## Cr2Si2O7 (C2/m, #12)
r2SCAN results
site magnetic moment (max.): 2.43 μB
magnetisation μ_0M: 0.00 T
energetic preference for ferromagnetism over the lowest-lying alternative ordering: -6 meV per magnetic atom

## NdDy(01-18) (R3m, #160)
r2SCAN+rVV10 results
surface energy per unit area: 1.1 J/m2

## Ag2ZnGeTe3S (Cm, #8)
HSE06+D3 results
formation energy: -0.2 eV per atom

## Ta2Nb5Co6 (R-3m, #166)
r2SCAN results
V/N: 14 A^3/atom

## Ba24BiSc23O60 (Pm, #6)
HSE06 results
calculated energy gap including spin-orbit interaction: 3.60 eV

## LiMnZn6 (P4/mmm, #123)
r2SCAN results
magnetic moment: 0.0 μ_B/atom

## Tb2Co2Ni15 (R-3m)
r2SCAN results
formation energy: -0.2 eV per atom

## SrIn2Se4 (Fddd)
HSE06 results
calculated minimum direct band gap: 2.55 eV
calculated energy gap including spin-orbit interaction: 2.44 eV

## In2GeSe (I-42d, #122)
G0W0 with spin-orbit coupling results
calculated energy band gap: 0.3 eV

## KGaTe2 (I-42d), (110) surface
HSE06, as a correction to r2SCAN+rVV10 results
remark: about 0.5 eV more on a face of like energy
ionisation potential at the HSE06 level: 4.95 eV
E_vac − E_C (HSE06): 2.82 eV

## Mg2Ni3Si Laves phase
r2SCAN results
elongation ratio of the Wulff shape: 1.02
flatness of the equilibrium crystal habit: 1
Wulff area fraction of the main facet family: 28 %
average surface energy γ_avg of the Wulff particle: 1.91 J/m2
formation energy of a 5-nanometer particle: -0.254 eV per atom
sphericity of the Wulff shape: 0.98

## barium disilicate (Cmce, #64), face: (0 0 1), atoms: as cut
a search for surface states (r2SCAN) results
calculated energy range of the band gap covered by surface states: 4.93 eV